Simulation summary

Within GGA-PBEsol, ordered ScAgAl0.75Ga0.25 (space group Imm2, orthorhombic) (remark: doubtful: the cell and its end members may not have kept one structure) is found to have an energy of mixing from ScAgGa and ScAgAl in the P-6m2 structure of -1.059 meV/atom.

Sc4Ag4AlGa3 (space group Imm2) was studied in r2SCAN+rVV10 (remark: doubtful: the cell and its end members may not have kept one structure), where its energy of mixing from ScAgGa and ScAgAl in the P-6m2 structure equals -1.444 meV/atom.